Computed values

Q: What does GGA-PBEsol give for La₃Y₃MgIn₂Al₃ (No. 44)?
A: The formation energy from the elements is -0.39 eV atom⁻¹.

Task: estimate the r²SCAN result for SiRu₂O₆ (No. 162).
Answer: volume per atom 9.1 Å³ per atom

Task: estimate the HSE result for AsVO₄ (No. 141).
Answer: theoretical minimum direct band gap 2.439 eV

Q: What does HSE give for HgInPSe (R3m)?
A: The theoretical minimum direct band gap is 0.619 eV.